{"formula": "oxygen interstitial close to the SiO₂/Si₃N₄ interface", "case": "1.9 Å deep in the amorphous SiO₂ measured from interface #1, number of Si bonds 2 for charge +2 e and 2 for charge -2 e", "xc": "HISS", "remark": "one site in one model; a metastable level in HSE06; includes a wider rearrangement of the stack; the same calculation in HSE06 missed its lab check", "(-1/-2) charge transition level above the a-Si₃N₄ VBM [eV]": 1.80}